Simulation summary

## NaHSe in P4mm, no. 99
M06-HF results
remark: doubtful: differences from other cells or methods may come from unequal k-meshes, smearings or other settings
E_onset (α = 10 μm⁻¹): 7.612 eV
spectral reflectance at 589 nm: 4.618 %
n at 589 nm: 1.547
n at 193 nm: 1.730

## InHg2AgSe2S2 in P1, no. 1
DFT-PBEsol results
volume per atom: 26.3 Å³/atom

## ordered Cs0.5Rb0.5Ag3Te2 in C2/m, no. 12, uniaxial [001] strain of -1.6%
mBJ results
computed lowest direct band-gap energy E_dir: 2.950 eV

## intermetallic NiAg5In4 in C2/m, no. 12, +2.4% (001) biaxial strain, out-of-plane dimension fixed
r2SCAN+SOC results
average DOS within approximately ±0.2 eV of the Fermi level: 0.426 states/eV per atom